With r2SCAN on r2SCAN+rVV10 geometries, we obtain for the reaction S-S + HCl → S-Cl + H-S of one molecule with one S-S bond in vitreous GeS₂ (at one 2.06 Å bond picked for a low product, with the attacked S bonded to 1 S and 1 Ge, and the leaving S to 1 S and 1 Ge at an angle of 114° to the bond) (remark: not checked against measurements; a learned potential made the glass) an encounter complex energy relative to the infinitely separated molecule and glass of -0.23 eV.

With PBE0-D3(BJ) on r2SCAN+rVV10 geometries, we obtain for the reaction Ge-Ge + CH3OH → Ge-OCH3 + H-Ge of one molecule with one Ge-Ge bond in vitreous GeSe (for a typical Ge–Ge bond of 2.72 Å, with 2 Se and 1 Ge neighbors on the attacked atom and 2 Se and 2 Ge on the leaving atom, whose other bonds make angles of 114°, 115° and 127° with this bond) (remark: not checked against measurements; a learned potential made the glass; includes a lasting rearrangement of the glass) an encounter complex energy relative to the infinitely separated molecule and glass of 0.76 eV.

Calculations on the reaction Hf-N + H2 → Hf-H + H-N of one molecule with one Hf-N bond in amorphous Hf2Si2O5N2 (at one 2.41 Å bond picked as typical, with the attacked Hf bonded to 5 O and 3 N, and the leaving N to 2 Si and 2 Hf at angles of 90°, 97° and 129° to the bond) with r2SCAN+rVV10 (remark: not checked against measurements; a learned potential made the glass; the search is unsure in glasses with a metal) yield an encounter complex energy relative to the infinitely separated molecule and glass of 0.44 eV.

With r2SCAN+rVV10, we obtain for the reaction Si-O + HCl → Si-Cl + H-O of one molecule with one Si-O bond in non-crystalline SiO₂ of normal mass density from a bond-switching simulation (single typical site: bond length 1.62 Å, Si under attack with 4 O neighbors, departing O with 2 Si neighbors and a bond angle of 127°) (remark: not checked against measurements; the glass is a bond-switching model) an encounter complex energy relative to the infinitely separated molecule and glass of -0.33 eV.

With r2SCAN+rVV10, we obtain for the reaction Ca-O + NH3 → Ca-NH2 + H-O of one molecule with one Ca-O bond in vitreous CaMgSi₂O₆ (one 2.38 Å bond, chosen for its low-lying saddle point, between the attacked Ca (bonded to 5 O) and the leaving O (bonded to 1 Si and 3 Ca, at 112°, 118° and 136° to the bond)) (remark: not checked against measurements; a learned potential made the glass; other bonds change too; the search is unsure in glasses with a metal) an encounter complex energy relative to the infinitely separated molecule and glass of -0.03 eV.

Calculations on the reaction Si-O + HCl → Si-Cl + H-O of one molecule with one Si-O bond in Si₂₈B₆P₄O₇₅ glass (a borophosphosilicate with Si, B and P in the atomic proportions 14:3:2) (at one Si–O–B site with a 140° angle, chosen for a low-energy product, scissile bond 1.6 Å, 4 O on the attacked Si, 1 B and 1 Si on the leaving O) with PBE0-D3(BJ) on r2SCAN+rVV10 geometries (remark: not checked against measurements; the glass is a bond-switching model) yield an encounter complex energy relative to the infinitely separated molecule and glass of -0.38 eV.